DFT results

Zr<sub>5</sub>Sn<sub>3</sub>N in No. 193 by phonons alone in r2SCAN, at 300 K → electron λ<sub>mfp</sub> (300 K, r2SCAN) 3.7 nm
CdSnAsP(010) in No. 9, another cut by DFT-r2SCAN → surface energy per unit area 0.63 J m-2
Zn<sub>2</sub>GeSiN<sub>4</sub> in No. 31 by DFT-r2SCAN → high-frequency dielectric constant ε<sub>∞</sub> (r2SCAN) 5.13
BaSi<sub>4</sub>O<sub>9</sub> in No. 188, temperature: 300 by Boltzmann equation in PET-MAD, on a structure that the potential relaxed and DFT didn't → relative coherence contribution to the lattice thermal conductivity at 300 K (BTE, machine-learned potential) 11.00 %, four-phonon scattering fraction for heat-carrying phonons at 300 K (BTE, MLIP) 4.0 %, Λ at κ<sub>cum</sub>/κ<sub>L</sub> = 0.5 (MLP-based phonon BTE, 300 K) 10.1 nm, phonon thermal conductivity along a at 300 K from the BTE with MLIP force constants 3.57 W/m-K, κ<sub>ph</sub>,b (300 K, MLIP + BTE) 3.57 W/m-K, κ<sub>ph</sub> ∥ c (300 K, BTE, ML potential) 8.59 W/m-K
Mg<sub>2</sub>Al<sub>2</sub>Se<sub>5</sub> in No. 164 by a model fitted to full electron-phonon transport (PBEsol, on bands fitted to HSE06's, with spin-orbit coupling) → peak directionally averaged thermoelectric power factor for holes, predicted by a model fit to full matrix elements 2.1 μW/(cm K²)
Mg2Sn3O8 in P63mc, temperature: 300 by Boltzmann equation in the hybrid HSE06 → average lattice thermal conductivity at 300 K from the Boltzmann transport equation (HSE06) 11.36 W/m-K, smallest principal value of the HSE06 BTE lattice thermal conductivity tensor at 300 K 6.67 W/m-K, κ<sub>L</sub> anisotropy (max/min) at 300 K from the HSE06 phonon BTE 2.05, average phonon linewidth-to-frequency ratio at 300 K from the Boltzmann transport equation with HSE06 1.34 %, wave-like tunneling fraction of κ<sub>L</sub> at 300 K from the Boltzmann transport equation with HSE06 3.51 %
CsSb2S4 in P-1 by r2SCAN's bands fitted to HSE06's (with spin-orbit coupling) → HSE06+SOC band gap of the bands used 1.91 eV
ZnAl<sub>2</sub>GeN<sub>4</sub> in No. 31 by r2SCANh (remark: without LO-TO splitting) → top zone-centre optical mode 809 cm^-1
MgVB<sub>4</sub> in No. 191 by DFT-PBEsol → magnetic moment 0.00 μB per atom
VO(PO<sub>4</sub>) in No. 85 by DFT-HSE06 → calculated VBM–CBM gap 3.63 eV
Nb<sub>2</sub>NiSi<sub>2</sub> in No. 12 by DFT-r2SCAN → magnetic moment 0.00 μB per atom
CuAsTe in No. 62 by vdW-DF3-opt2 → mean atomic volume 24.9 Å3/atom
sulvanite Cu3NbTe4 in P-43m by strained cells' levels (r2SCAN, without spin-orbit coupling) → electron deformation potential 1.9 eV
YGaTe2 in R-3m by r2SCAN+rVV10 → mean atomic volume 30.7 Å3/atom
marcasite-type NiSb<sub>2</sub> by DFT-r2SCAN → volumetric mass density 7.92 g/cm³, energy above the convex hull of competing phases -22 meV per atom, energy of cohesion 3.44 eV per atom, total DOS at the Fermi energy 0.42 per eV per atom [lab value: density = 7.979 g/cm³ (marcasite, 298 K)]
La4Ge3 in I-43d by Boltzmann equation in the hybrid HSE06 → mode-averaged phonon linewidth normalized by frequency at 300 K with the HSE06 hybrid functional 1.3 %
Sr<sub>2</sub>SnO<sub>4</sub> in No. 138 by DFT-HSE06 → magnetic moment 0.00 μB per atom
HoWC<sub>2</sub> in No. 62 by DFT-r2SCAN → width of the hyperbolic energy window 0.00 eV, metric chroma (C*) 4, L* 74.2, CIELAB red–green component 1, colour coordinate b* 3, minimum plasma frequency over polarization directions 2.52 eV
LiNiCoF<sub>6</sub> in No. 102 by r2SCAN+U → maximum local magnetic moment 3.13 μ_B, magnetisation μ<sub>0M</sub> 0.00 T, energy by which FM order is favored over the best competing order -36 meV per magnetic atom
Gd2Ni2O5 in Cc, temperature: 300 by Boltzmann equation in r2SCAN+U → r2SCAN+U average phonon linewidth-to-frequency ratio at 300 K 2.3 %, coherence fraction κ<sub>C</sub>/κ<sub>L</sub> at 300 K (r2SCAN+U, BTE) 8.00 %
Ni3Mo2O8(TeO3) in C2/m by r2SCAN+U → volumetric mass density 5.40 g/cm³, energy above the convex hull of competing phases -4 meV per atom
NaCd in No. 227 by phonons alone in r2SCAN, at 300 K → conduction-electron mean free path at 300 K calculated with r2SCAN plus any correction for spin-orbit interaction 9.1 nm, ρ<sub>ph</sub>(300 K) from r2SCAN with any SOC correction 14.81 μΩ·cm
ordered InSe<sub>0.75</sub>S<sub>0.25</sub> in No. 8, temperature: 600, bands: hse06, carriers: holes, doping: 19 by perturbation theory (r2SCAN) → ion-clamped dielectric constant passed to AMSET 7.0
Pd<sub>4</sub>S in No. 114 by r2SCAN with the coupling to phonons → Sommerfeld coefficient γ (r2SCAN, SOC-corrected where applicable) 7.71 mJ/(mol K²)